{"formula": "stack of α-In2Se3 (fourfold side down), α-In2Se3 (fourfold side up) and α-In2Se3 (fourfold side down) (bottom to top) in AbBcA BaCcB CaAbC stacking", "case": "sites lettered from the bottom, anions in capitals", "xc": "HSE06 on r2SCAN+rVV10 geometries", "remark": "not checked against measurements", "calculated band gap [eV]": 1.20}
{"formula": "5-layer stack of BN in Ab Bc Cb Ba Ac stacking", "case": "sites lettered from the bottom, anions in capitals", "xc": "r2SCAN+rVV10", "remark": "not checked against measurements", "calculated band gap [eV]": 4.67}
{"formula": "O-deficient, Er-doped monoclinic ZrO2 (P21/c), 6.25% of cation sites holding Er and 1.56% of O sites empty for charge neutrality", "case": "clamped to the polar phase's (001) plane at +2% biaxial strain, in its own lowest orientation, one quasi-random Zr30Er2O63 cell", "xc": "PBEsol", "remark": "not checked against measurements; 4f levels left out", "calculated band gap (counting any defect levels) [eV]": 3.57}
{"formula": "rutile TiO2 with 2 Al for Ti and 1 O vacancy in 16 formula units", "case": "lowest arrangement found, (101) film at +2% biaxial strain, space group P1", "xc": "DD-PBE0 on r2SCAN+rVV10 geometries", "remark": "not checked against measurements; the rutile cell can't hold a distortion that may lower it; for one orientation of the dopants", "calculated band gap [eV]": 3.44}
{"formula": "Hf0.5Zr0.5O2 (monoclinic, P21/c)", "case": "clamped to the polar phase's (111) plane at -2% biaxial strain, in its own lowest orientation, one quasi-random Hf16Zr16O64 cell", "xc": "r2SCAN+rVV10", "remark": "not checked against measurements; the monoclinic phase is strongly distorted", "calculated band gap [eV]": 4.76}
{"formula": "TiO2 (rutile phase, 8-f.u. supercell, 1 Ti replaced with Ce)", "case": "stress-free, space group Cm", "xc": "HSE06 on r2SCAN+rVV10 geometries", "remark": "not checked against measurements; its symmetry isn't settled", "calculated band gap [eV]": 3.57}
{"formula": "rock-salt MgO with 5 Be for Mg in 16 formula units", "case": "lowest arrangement found, stress-free, space group P1", "xc": "LDA", "remark": "not checked against measurements; the rock-salt cell is probably only metastable", "calculated band gap [eV]": 4.88}
{"formula": "180° ferroelectric domain wall parallel to (010) in the polar orthorhombic (Pca2_1) phase of Hf0.5Zr0.5O2", "case": "with the tetragonal pattern kept and the polar layers shifted by half a cell, cations ordered in planes that alternate along c, at +1% biaxial strain across the polar axis", "xc": "HSE06 on r2SCAN+rVV10 geometries", "remark": "not checked against measurements", "calculated band gap (of a single domain, on the supercell's k-mesh) [eV]": 5.60, "calculated band gap (with the walls, on the supercell's k-mesh) [eV]": 5.56, "valence band edge relative to a single domain's [eV]": 0.04, "conduction band edge relative to a single domain's [eV]": 0.00}
{"formula": "wurtzite AlN alloyed with Sc at 20.8% of the cation sites", "case": "stress-free, one quasi-random Al38Sc10N48 cell", "xc": "LDA", "remark": "the same calculation in HSE06 missed its lab check", "calculated band gap (counting any defect levels) [eV]": 3.62}
{"formula": "anatase phase of TiO2", "case": "(101) film at -2% biaxial strain, space group C2/m", "xc": "G0W0@PBEsol on r2SCAN+rVV10 geometries", "remark": "not checked against measurements", "calculated band gap [eV]": 3.91}
{"formula": "rutile TiO2 with 2 Ti replaced by La and 2 interstitial hydrogen in a supercell of 8 formula units", "case": "lowest arrangement found, stress-free, space group P-1", "xc": "HSE06 on r2SCAN+rVV10 geometries", "remark": "not checked against measurements; the rutile cell is probably only metastable; the rutile cell is partly reconstructed", "calculated band gap [eV]": 4.40}
{"formula": "polar o-HfO2 with 6.25% of the cations replaced by Ce", "case": "(001) film at -3% biaxial strain, one quasi-random Hf30Ce2O64 cell", "xc": "LDA", "remark": "not checked against measurements", "calculated band gap (counting any defect levels) [eV]": 2.24}
{"formula": "rutile TiO2 with 2 La for Ti and 2 interstitial Li in 8 formula units", "case": "lowest arrangement found, stress-free, space group Ima2", "xc": "r2SCAN+rVV10", "remark": "not checked against measurements", "calculated band gap [eV]": 3.08}
{"formula": "undoped tetragonal ZrO2 (P42/nmc) with charge-uncompensated vacancies on 1.56% of O sites", "case": "clamped to the polar phase's (111) plane at +2% biaxial strain, in its own lowest orientation, Zr32O63 cell", "xc": "HSE06 on r2SCAN+rVV10 geometries", "remark": "not checked against measurements", "calculated band gap (counting any defect levels) [eV]": 2.29}
{"formula": "O-deficient, Sc-doped monoclinic Hf0.5Zr0.5O2 (P21/c), 6.25% of cation sites holding Sc and 1.56% of O sites empty for charge neutrality", "case": "stress-free, one quasi-random Hf15Zr15Sc2O63 cell", "xc": "HSE06 on r2SCAN+rVV10 geometries", "remark": "not checked against measurements", "calculated band gap (counting any defect levels) [eV]": 5.04}
{"formula": "Hf0.5Zr0.5O2 (polar orthorhombic Pca2₁) doped with Al on 6.25% of the cation sublattice and charge-balanced by vacancies on 1.56% of O sites", "case": "(111) film at -2% biaxial strain, one quasi-random Hf15Zr15Al2O63 cell, lowest unconstrained path found for polarization reversal in 32 formula units", "xc": "HSE06 on r2SCAN+rVV10 geometries", "remark": "the polar phase is strongly distorted", "calculated band gap (at the transition state) [eV]": 5.40}